Calculated properties

With r2SCAN+rVV10, we obtain for TaPd2Ni in P4/mmm (-1.2% biaxial strain in the (001) plane) a density of states N(E) averaged over approximately E$_F$ ± 0.2 eV of 1.190 states/eV per atom, an avg. Fermi velocity v$_F$ of 2.108 10⁵ m/s, an electron spin polarization in an energy window around E$_F$ of 46.33 %, a maximum local spin moment of 0.311 μ_B, an elastic strain energy of 4.436 meV atom⁻¹ and a half-trace of the in-plane stress tensor (compression negative) of -4.231 GPa.

With AM05, we obtain for PdAuZn in No. 8 a density of states N(E) averaged over approximately E$_F$ ± 0.2 eV of 0.226 states/eV per atom.

Calculations on CdRh$_2$Al in No. 225 with GGA-PBEsol yield a density of states N(E) averaged over approximately E$_F$ ± 0.2 eV of 0.338 states/eV per atom, an avg. Fermi velocity v$_F$ of 6.486 10⁵ m/s, an arithmetic mean of the Voigt and Reuss shear moduli of 71.21 GPa, a VRH Young's modulus of 189.7 GPa, an elastic stiffness constant C$_{11}$ of 265.1 GPa and an elastic stiffness constant C$_{12}$ of 150.3 GPa.

Calculations on HfSnSe4 in Cmmm with GGA-PBEsol yield a density of states N(E) averaged over approximately E$_F$ ± 0.2 eV of 0.189 states/eV per atom.

With vdW-DF3-opt2, we obtain for ZrAuCl$_6$ in No. 2 ((010)-plane biaxial strain: -2%) a density of states N(E) averaged over approximately E$_F$ ± 0.2 eV of 0.575 states/eV per atom, an elastic strain energy of 4.596 meV atom⁻¹ and a half-trace of the in-plane stress tensor (compression negative) of -1.504 GPa.

Calculations on ZrTaRh$_2$ in No. 123 with LDA (VWN) yield a density of states N(E) averaged over approximately E$_F$ ± 0.2 eV of 0.792 states/eV per atom and an avg. Fermi velocity v$_F$ of 3.216 10⁵ m/s.

Calculations on Rh$_3$Mg$_2$In in No. 123 with HSE12s yield a density of states N(E) averaged over approximately E$_F$ ± 0.2 eV of 0.329 states/eV per atom.

With r²SCAN, we obtain for Li$_2$PtIn in No. 216 a density of states N(E) averaged over approximately E$_F$ ± 0.2 eV of 0.338 states/eV per atom, an avg. Fermi velocity v$_F$ of 9.203 10⁵ m/s, a free-carrier plasma energy averaged over all directions of 7.201 eV and a product of resistivity and electron mean free path, averaged over directions of 9.464 10⁻¹⁶ Ω m².

Calculations on ordered Zr$_{0.5}$Ti$_{0.5}$CuSi$_2$ in No. 99 with HSE06 yield a density of states N(E) averaged over approximately E$_F$ ± 0.2 eV of 0.355 states/eV per atom.

Calculations on Pt3Se4Te2 in P3m1 (-0.8% uniaxial strain along [11-20]) with LDA yield a density of states N(E) averaged over approximately E$_F$ ± 0.2 eV of 0.333 states/eV per atom.

With GFN1-xTB (tight binding), we obtain for Ge$_3$Si$_2$C in No. 119 (at a pressure of 10 GPa) a density of states N(E) averaged over approximately E$_F$ ± 0.2 eV of 0.061 states/eV per atom.

Calculations on VMoPtNi in Pmmm with HSE06 yield a density of states N(E) averaged over approximately E$_F$ ± 0.2 eV of 0.641 states/eV per atom and an avg. Fermi velocity v$_F$ of 3.758 10⁵ m/s.

With r²SCAN, we obtain for Ti$_6$ZnSb$_2$ in No. 189 a density of states N(E) averaged over approximately E$_F$ ± 0.2 eV of 0.684 states/eV per atom.

Calculations on BaAuSn in No. 194 ((11-20) plane strained biaxially by +1.5%, remaining dimensions unchanged) with r2SCAN+SOC yield a density of states N(E) averaged over approximately E$_F$ ± 0.2 eV of 0.954 states/eV per atom, an elastic strain energy of 4.302 meV atom⁻¹ and a half-trace of the in-plane stress tensor (compression negative) of 1.381 GPa.

With SCAN+rVV10, we obtain for YCuGa2Al4 in P4/mmm a density of states N(E) averaged over approximately E$_F$ ± 0.2 eV of 0.253 states/eV per atom.

Calculations on Lu3FeSb in P4/mmm (on the lattice of La3FeSb) with HSEsol yield a density of states N(E) averaged over approximately E$_F$ ± 0.2 eV of 0.862 states/eV per atom.